{"formula": "ReSc2B6", "sg": "#55", "xc": "r2SCAN", "Fermi-level DOS including spin-orbit effects [per eV per atom]": 0.20}
{"formula": "In5Au3La2", "sg": "#36", "xc": "r2SCAN", "Fermi-level DOS including spin-orbit effects [per eV per atom]": 0.40}